DFT results

At the RPBE level, Cl replacing Al at the coincidence interface of IrAl(110) with O-terminated α-quartz SiO2(0001) (1 solute per 1.27 nm², 10:6 surface unit cell match, twist angle 0°, SiO2 strain 1.4% and -0.6%) (remark: not checked against measurements; an idealized interface, with no sites tried inside the SiO2; the partner has distorted; the solute relaxes over 1 Å off that site) shows a solute binding energy at the most stable site relative to a substitutional site in bulk IrAl, negative if bound of -3.20 eV.